## rutile germanium dioxide, platinum replacing germanium, charge +1, spin 1/2, about D2h symmetry, nucleus: Ge with 6 O at 1.87 to 1.93 Å, 3.47 Å from the atom with the most spin, mean of 4 alike
PBEsol on HSE06 geometries results
quadrupole coupling eQVzz/h of ⁷³Ge: 16.9 MHz
net spin on the atom (in its Voronoi cell): -0.001 electrons